DFT results

r2SCAN predicts that Ta2N [P-31m] has a density of states within about 0.2 eV of the Fermi energy of 0.310 states/eV per atom.

MS0 predicts that a (0 0 1)-oriented surface of Ti3VC3 [Cmcm] (10.8 Å thick film) has a calculated energy gap of 0.00 eV.

r2SCAN+SOC gives a neutral carbon-site vacancy (next to 6 Hf) in Hf3ZrC2N2 [R3m] (simulation box of 32 atoms) a density of states within about 0.4 eV of the Fermi energy of 0.239 states/eV per atom.

LDA predicts that a neutral tellurium-on-cadmium antisite defect (site 3 of 3) in Cd5ZnSe5Te [P3] (supercell size: 36 atoms, reference: pure elements) (remark: doubtful: it includes the strain energy of another functional's geometry) has an E_form of 2.32 eV.

HSE06 predicts that Sr3Cu4As4 [P-3m1] has a density of states within about 0.4 eV of the Fermi energy of 0.309 states/eV per atom.

PBEsol predicts that a copper atom occupying a cobalt lattice site in TiNbMoCo [F-43m] (1-in-8 replacement) has a lattice parameter a of 6.155 Å, an average of the 8 shortest interatomic distances from the doping site of 2.687 Å and a ΔV_atom/V_atom of 0.601 %.

PET-OMAD-S (machine-learned potential) predicts that neutral hydrogen at an interstitial site in La2PTe [R-3m] (supercell size: 28 atoms, reference: pure elements) has an E_form of -0.73 eV.

HISS predicts that a (1 0 0)-oriented surface of BaSr2O3 [Immm] (7.4 Å thick film) has an electron affinity of 0.85 eV.

r2SCAN gives a (1 1 0)-oriented surface of MnNi2Zn [Fm-3m] (8.0 Å thick film) a workfunction of 4.60 eV.

HSE06 predicts that Ag2Al2S3Te [C2] has a calculated energy gap of 2.63 eV.

PBEsol predicts that Ti3VC2Sb2 [P3m1] has a bulk modulus B0 of 157 GPa.

SevenNet-0 (machine-learned potential) gives a neutral silicon-on-cobalt antisite defect in Hf3Co2Ni4Si6 [C2/m] (supercell size: 45 atoms, reference: pure elements) an E_form of 1.31 eV.

HSE06 predicts that a (1 0 0)-oriented surface of MgHgSe2 [Pna2_1] (7.4 Å thick film) has a calculated energy gap of 2.35 eV.

PET-OMAD-S (machine-learned potential) gives Zr2WVC4 [R3m] a lowest optical phonon frequency at Γ (imaginary shown as negative) of 105.8 cm^-1.

PET-MAD-S 1.6 (machine-learned potential) gives ZrPtGa [P-62m] an atomic volume of 17.6 A^3/atom.

r2SCAN+D3(BJ)-ATM+SOC gives neutral lithium at an interstitial site in HfNbPtS6 [P3m1] (simulation box of 36 atoms) a density of states within about 0.4 eV of the Fermi energy of 0.271 states/eV per atom.

PET-OMat-S (machine-learned potential) gives Co3Rh5Zn4B4 [P1] a S-wave velocity of the polycrystalline material of 2.938 km/s and a Debye characteristic temperature from elastic data of 433.7 K.

PBEsol predicts that a neutral arsenic-site vacancy (next to 3 Ni) in Ba2NiAuAs2 [P-6m2] (supercell size: 24 atoms, reference: pure elements) has an E_form of 2.87 eV.

r2SCAN gives a neutral copper-on-chromium antisite defect in CuZnCr4S8 [I-4m2] (simulation box of 28 atoms) a density of states within about 0.4 eV of the Fermi energy of 0.329 states/eV per atom, a spin polarisation in the vicinity of the Fermi level of 57.27 %, a net spin magnetic moment per cell of 17.14 μ_B and a maximum local spin moment of 2.952 μ_B.

PBEsol gives a neutral Zn vacancy in LiZn2AlO4 [I-42m] (40-atom cell) a net spin magnetic moment per cell of 2 μ_B and a maximum local spin moment of 0.274 μ_B.

PBEsol predicts that a (1 1 0)-oriented surface of Ba2PoMnO6 [Fm-3m] (8.7 Å thick film) (remark: not the ground state) has a net magnetic moment μ of 0.30 μ_B/atom.

PBEsol predicts that a neutral tin-on-rhodium antisite defect in HfRhPdSn [F-43m] (supercell size: 32 atoms, reference: pure elements) has an E_form of 2.51 eV.

HISS predicts that a (0 1 0)-oriented surface of HfPd8Al2 [Immm] (10.3 Å thick film) (remark: doubtful: it includes the strain energy of another functional's geometry) has a surface energy of 1.80 J/m2.

LDA gives a neutral phosphorus-site vacancy in indium phosphate (InPO4) [I4_1/amd] (simulation box of 36 atoms) a net spin magnetic moment per cell of 1 μ_B and a maximum local spin moment of 0.570 μ_B.

PBEsol gives a nitrogen atom occupying a sulfur lattice site (site 2 of 4) in SrB2S4 [Cc] (1-in-24 replacement) an energy of substitution of 1.51 eV.

In experiments on Ni3Fe (Pm-3m), the ordered moment is 2.97 μB (Cu3Au type (L1_2), for Fe, 298 K, neutron diffraction and magnetization). r2SCAN+rVV10 predicts that L12 Ni3Fe [Pm-3m] has a density of states within about 0.4 eV of the Fermi energy of 0.595 states/eV per atom, a spin polarisation in the vicinity of the Fermi level of -60.15 % and a maximum local spin moment of 3.197 μ_B.

mBEEF predicts that Mg4PtSn [R-3m] has a density of states within about 0.4 eV of the Fermi energy of 0.396 states/eV per atom.

r2SCAN predicts that La3Ga3Ge [Imm2] has a density of states within about 0.2 eV of the Fermi energy of 0.640 states/eV per atom.

MACE-MPA-0 (machine-learned potential) predicts that a neutral cobalt-site vacancy (next to 8 Co, 2 Nb and 2 Ta) in TiTaNbCo9 [Amm2] (supercell size: 24 atoms, reference: pure elements) (remark: doubtful: the cells may differ in a second way, such as a distortion that only some of them made, so their differences needn't come from the stated change) has an E_form of 1.79 eV.

r2SCAN+rVV10 predicts that a (0001)-oriented surface of Au2Cu3 [R-3m] (7.1 Å thick film) (remark: doubtful) has a workfunction of 4.76 eV.

PBEsol predicts that a (11-20)-oriented surface of CdZn3Se2Te2 [P3m1] (8.4 Å thick film) has a calculated minimum direct band gap of 1.725 eV.

PBEsol gives the (101) surface of Pt4AgCu5 [P4/mmm] (5.4 Å film) a calculated energy gap of 0.00 eV.